Calculated properties

Crystal, Case, Method, Remark, Result
"t-Hf0.5Zr0.5O2 (101) slab in vacuum (P42/nmc, 6 cation layers)", "indexed on a 3.6 × 3.6 × 5.2 Å cell, Hf and Zr in alternate planes, bare, doped with 1 La for Hf and 1 interstitial H per 45 Å² cell, dopants in the second cation layer", r²SCAN+rVV10, not checked against measurements; the doped film is only metastable, ⟨ECoN⟩ of La 7.8; mean La–ligand bond length 2.451 Å; average Bader charge of La 2.16 e; smallest La-to-H distance r_min 3.62 Å; mean bond-vector change far from the dopant atoms 0.03 Å
a free-standing (001) film of 6 cation layers cut from polar orthorhombic (Pca21) HfO2, "polar axis c, 1×2 cell, with 2 × (OH⁻ added on the positive face and H⁺ added on the negative face), doped with 1 La for Hf and 1 F for O per 52 Å² cell, dopants in the outermost cation layer at the polarization's negative face", r²SCAN+rVV10, not checked against measurements, ⟨ECoN⟩ of La 3.9; mean La–ligand bond length 2.322 Å; average Bader charge of La 2.18 e; mean number of cations bound to F 1; mean F–ligand bond length 2.030 Å; average Bader charge of F -0.78 e